{"formula": "ZrIrPdZn", "sg": "F-43m", "xc": "r²SCAN", "per-atom electron population of the occupied Zr(4d) states": 3.0, "normalized first moment of the occupied Zr 4d projected density of states about EF [eV]": -3.24, "per-atom electron population of the occupied Ir(5d) states": 8.2, "normalized first moment of the occupied Ir 5d projected density of states about EF [eV]": -2.86, "per-atom electron population of the occupied Pd(4d) states": 9.3, "normalized first moment of the occupied Pd 4d projected density of states about EF [eV]": -3.76}
{"formula": "RhIr2Sn4", "sg": "C2/m", "xc": "r²SCAN", "per-atom electron population of the occupied Rh(4d) states": 8.5, "normalized first moment of the occupied Rh 4d projected density of states about EF [eV]": -2.70, "per-atom electron population of the occupied Ir(5d) states": 8.2, "normalized first moment of the occupied Ir 5d projected density of states about EF [eV]": -2.56, "per-atom electron population of the occupied Sn(5s) states": 1.5, "normalized first moment of the occupied Sn 5s projected density of states about EF [eV]": -7.42}
{"formula": "AuSc7S5", "sg": "Cmcm", "xc": "r²SCAN", "per-atom electron population of the occupied Au(5d) states": 9.5, "normalized first moment of the occupied Au 5d projected density of states about EF [eV]": -5.14, "per-atom electron population of the occupied Sc(3d) states": 2.0, "normalized first moment of the occupied Sc 3d projected density of states about EF [eV]": -2.98, "per-atom electron population of the occupied S(3p) states": 4.8, "normalized first moment of the occupied S 3p projected density of states about EF [eV]": -5.61}
{"formula": "In₁₂Mg₁₇", "sg": "I-43m", "xc": "r²SCAN", "per-atom electron population of the occupied In(5s) states": 1.4, "normalized first moment of the occupied In 5s projected density of states about EF [eV]": -5.76, "per-atom electron population of the occupied In(5p) states": 3.0, "normalized first moment of the occupied In 5p projected density of states about EF [eV]": -3.05}
{"formula": "Ba₂PdP₂O₈", "sg": "C2/m", "xc": "r²SCAN", "per-atom electron population of the occupied Ba(5p) states": 5.9, "barium 5p band centre (filled states only, valence band top at zero) [eV]": -11.00, "per-atom electron population of the occupied Pd(4d) states": 8.6, "palladium 4d band centre (filled states only, valence band top at zero) [eV]": -1.35, "per-atom electron population of the occupied P(3p) states": 1.1, "phosphorus 3p band centre (filled states only, valence band top at zero) [eV]": -5.65}
{"formula": "KCeSiS4", "sg": "P21", "xc": "r2SCAN+rVV10", "per-atom electron population of the occupied K(3p) states": 6.0, "potassium 3p band centre (filled states only, valence band top at zero) [eV]": -14.20, "per-atom electron population of the occupied Ce(5d) states": 1.7, "per-atom electron population of the occupied Ce(4f) states": 1.2, "cerium 4f band centre (filled states only, valence band top at zero) [eV]": -0.30, "per-atom electron population of the occupied Si(3p) states": 2.2}
{"formula": "SnIr", "sg": "P6/mmm", "xc": "r²SCAN", "per-atom electron population of the occupied Ir(5d) states": 8.2, "normalized first moment of the occupied Ir 5d projected density of states about EF [eV]": -2.95, "per-atom electron population of the occupied Sn(5s) states": 1.4, "normalized first moment of the occupied Sn 5s projected density of states about EF [eV]": -8.27, "per-atom electron population of the occupied Sn(5p) states": 2.5, "normalized first moment of the occupied Sn 5p projected density of states about EF [eV]": -4.23}
{"formula": "BiPdO3", "sg": "P21/m", "xc": "r²SCAN", "per-atom electron population of the occupied O(2p) states": 4.9, "oxygen 2p band centre (filled states only, valence band top at zero) [eV]": -3.62}
{"formula": "IrNi₂La₆", "sg": "P2₁/c", "xc": "r²SCAN", "per-atom electron population of the occupied Ir(5d) states": 7.9, "normalized first moment of the occupied Ir 5d projected density of states about EF [eV]": -3.11}
{"formula": "YbCN2", "sg": "Pnma", "xc": "r²SCAN", "per-atom electron population of the occupied N(2p) states": 3.9, "nitrogen 2p band centre (filled states only, valence band top at zero) [eV]": -6.81}
{"formula": "C₁₆H₁₄N₂O", "sg": "P-1", "xc": "r2SCAN+rVV10", "per-atom electron population of the occupied N(2p) states": 3.5, "nitrogen 2p band centre (filled states only, valence band top at zero) [eV]": -5.76}
{"formula": "InHgRbI₄", "sg": "C2/m", "xc": "r2SCAN+rVV10", "per-atom electron population of the occupied In(5p) states": 1.7, "per-atom electron population of the occupied I(5p) states": 5.3, "iodine 5p band centre (filled states only, valence band top at zero) [eV]": -2.05}
{"formula": "Zr6AgBi2", "sg": "P-62m", "xc": "r²SCAN", "per-atom electron population of the occupied Zr(4d) states": 3.1, "normalized first moment of the occupied Zr 4d projected density of states about EF [eV]": -1.48, "per-atom electron population of the occupied Ag(4d) states": 9.5, "normalized first moment of the occupied Ag 4d projected density of states about EF [eV]": -5.83, "per-atom electron population of the occupied Bi(6s) states": 1.6, "normalized first moment of the occupied Bi 6s projected density of states about EF [eV]": -11.74}
{"formula": "Fe₃Mn₃Te₂O₁₆", "sg": "P1", "xc": "r2SCAN+U", "per-atom electron population of the occupied Te(5p) states": 1.2, "tellurium 5p band centre (filled states only, valence band top at zero) [eV]": -6.47, "per-atom electron population of the occupied O(2p) states": 5.0, "oxygen 2p band centre (filled states only, valence band top at zero) [eV]": -3.49}
{"formula": "Ti₃Sc", "sg": "Pmm2", "xc": "r²SCAN", "per-atom electron population of the occupied Sc(3d) states": 2.0, "normalized first moment of the occupied Sc 3d projected density of states about EF [eV]": -1.22, "per-atom electron population of the occupied Ti(3d) states": 2.9, "normalized first moment of the occupied Ti 3d projected density of states about EF [eV]": -1.11}
{"formula": "NbTiSr₂O₆", "sg": "P4/mmm", "xc": "r2SCAN+U", "per-atom electron population of the occupied Ti(3d) states": 2.1, "normalized first moment of the occupied Ti 3d projected density of states about EF [eV]": -5.50, "per-atom electron population of the occupied Nb(4d) states": 2.8, "normalized first moment of the occupied Nb 4d projected density of states about EF [eV]": -6.17, "per-atom electron population of the occupied O(2p) states": 5.1, "normalized first moment of the occupied O 2p projected density of states about EF [eV]": -5.58}
{"formula": "MnNiZnF₆", "sg": "P-31c", "xc": "r2SCAN+U", "per-atom electron population of the occupied F(2p) states": 5.8, "fluorine 2p band centre (filled states only, valence band top at zero) [eV]": -4.29}
{"formula": "NaPb2LaS4", "sg": "I4/mmm", "xc": "r2SCAN+rVV10", "per-atom electron population of the occupied Pb(6s) states": 1.9, "lead 6s band centre (filled states only, valence band top at zero) [eV]": -7.12, "per-atom electron population of the occupied Pb(6p) states": 1.5, "per-atom electron population of the occupied La(5d) states": 1.7, "per-atom electron population of the occupied La(4f) states": 0.2, "lanthanum 4f band centre (filled states only, valence band top at zero) [eV]": -2.00}
{"formula": "RhCr₃N", "sg": "Pm-3m", "xc": "r²SCAN", "per-atom electron population of the occupied Cr(3d) states": 4.8, "normalized first moment of the occupied Cr 3d projected density of states about EF [eV]": -2.35, "per-atom electron population of the occupied Rh(4d) states": 8.4, "normalized first moment of the occupied Rh 4d projected density of states about EF [eV]": -2.41, "per-atom electron population of the occupied N(2p) states": 4.2, "normalized first moment of the occupied N 2p projected density of states about EF [eV]": -6.04}
{"formula": "SnIn₃Mg", "sg": "P2₁/c", "xc": "r²SCAN", "per-atom electron population of the occupied Sn(5p) states": 2.7, "normalized first moment of the occupied Sn 5p projected density of states about EF [eV]": -2.87}
{"formula": "Rh₆Mo₅V", "sg": "Immm", "xc": "r²SCAN", "per-atom electron population of the occupied V(3d) states": 3.8, "normalized first moment of the occupied V 3d projected density of states about EF [eV]": -1.85, "per-atom electron population of the occupied Mo(4d) states": 5.1, "normalized first moment of the occupied Mo 4d projected density of states about EF [eV]": -2.79, "per-atom electron population of the occupied Rh(4d) states": 8.2, "normalized first moment of the occupied Rh 4d projected density of states about EF [eV]": -3.20}
{"formula": "RhBaGe₃", "sg": "I4mm", "xc": "r²SCAN", "per-atom electron population of the occupied Ge(4p) states": 2.8, "normalized first moment of the occupied Ge 4p projected density of states about EF [eV]": -2.92}
{"formula": "Co₄MgP₁₂O₃₆", "sg": "P1", "xc": "r2SCAN+U", "per-atom electron population of the occupied Co(3d) states": 6.9, "cobalt 3d band centre (filled states only, valence band top at zero) [eV]": -4.26, "per-atom electron population of the occupied P(3p) states": 1.0, "phosphorus 3p band centre (filled states only, valence band top at zero) [eV]": -6.75, "per-atom electron population of the occupied O(2p) states": 4.9, "oxygen 2p band centre (filled states only, valence band top at zero) [eV]": -4.28}
{"formula": "Sc₃As₂P", "sg": "P-3m1", "xc": "r²SCAN", "per-atom electron population of the occupied Sc(3d) states": 1.8, "per-atom electron population of the occupied As(4s) states": 1.6, "normalized first moment of the occupied As 4s projected density of states about EF [eV]": -10.65, "per-atom electron population of the occupied As(4p) states": 4.1, "normalized first moment of the occupied As 4p projected density of states about EF [eV]": -2.55, "per-atom electron population of the occupied P(3p) states": 4.1}
{"formula": "Zn₄AuCuNi₂", "sg": "R-3m", "xc": "r²SCAN", "per-atom electron population of the occupied Ni(3d) states": 9.1, "normalized first moment of the occupied Ni 3d projected density of states about EF [eV]": -1.57, "per-atom electron population of the occupied Cu(3d) states": 9.8, "normalized first moment of the occupied Cu 3d projected density of states about EF [eV]": -3.38, "per-atom electron population of the occupied Au(5d) states": 9.7, "normalized first moment of the occupied Au 5d projected density of states about EF [eV]": -5.59}
{"formula": "MgPt2Si2", "sg": "C2/m", "xc": "r²SCAN", "per-atom electron population of the occupied Pt(5d) states": 9.1, "normalized first moment of the occupied Pt 5d projected density of states about EF [eV]": -4.45, "per-atom electron population of the occupied Si(3p) states": 3.0, "normalized first moment of the occupied Si 3p projected density of states about EF [eV]": -4.56}
{"formula": "Ra2GaHP4O14", "sg": "P-1", "xc": "r²SCAN", "per-atom electron population of the occupied Ga(4s) states": 0.5, "gallium 4s band centre (filled states only, valence band top at zero) [eV]": -7.30, "per-atom electron population of the occupied Ga(4p) states": 0.8, "gallium 4p band centre (filled states only, valence band top at zero) [eV]": -5.25, "per-atom electron population of the occupied H(1s) states": 0.4, "hydrogen 1s band centre (filled states only, valence band top at zero) [eV]": -8.05}
{"formula": "Rb2Ac2PaS6", "sg": "C2/m", "xc": "r2SCAN+rVV10", "per-atom electron population of the occupied Pa(5f) states": 1.8, "protactinium 5f band centre (filled states only, valence band top at zero) [eV]": -1.25, "per-atom electron population of the occupied S(3p) states": 4.7, "sulfur 3p band centre (filled states only, valence band top at zero) [eV]": -3.26}
{"formula": "Na2Al2Sb3", "sg": "P21/c", "xc": "r2SCAN+rVV10", "per-atom electron population of the occupied Al(3p) states": 2.0, "per-atom electron population of the occupied Sb(5s) states": 1.6, "antimony 5s band centre (filled states only, valence band top at zero) [eV]": -8.63, "per-atom electron population of the occupied Sb(5p) states": 3.8, "antimony 5p band centre (filled states only, valence band top at zero) [eV]": -1.96}
{"formula": "GaPt₆Cr", "sg": "P4/mmm", "xc": "r²SCAN", "per-atom electron population of the occupied Ga(4p) states": 2.2, "normalized first moment of the occupied Ga 4p projected density of states about EF [eV]": -5.03}
{"formula": "NiFe₃Sb₂P₆O₂₄", "sg": "R3", "xc": "r2SCAN+U", "per-atom electron population of the occupied Sb(5p) states": 1.2, "antimony 5p band centre (filled states only, valence band top at zero) [eV]": -5.47, "per-atom electron population of the occupied P(3p) states": 1.0, "phosphorus 3p band centre (filled states only, valence band top at zero) [eV]": -5.56, "per-atom electron population of the occupied O(2p) states": 5.1, "oxygen 2p band centre (filled states only, valence band top at zero) [eV]": -3.49}
{"formula": "PaCl₄F", "sg": "I4/m", "xc": "r2SCAN+rVV10", "per-atom electron population of the occupied Pa(6d) states": 1.7, "protactinium 6d band centre (filled states only, valence band top at zero) [eV]": -2.44, "per-atom electron population of the occupied Pa(5f) states": 1.5, "protactinium 5f band centre (filled states only, valence band top at zero) [eV]": -1.17, "per-atom electron population of the occupied Cl(3p) states": 5.2, "chlorine 3p band centre (filled states only, valence band top at zero) [eV]": -1.18}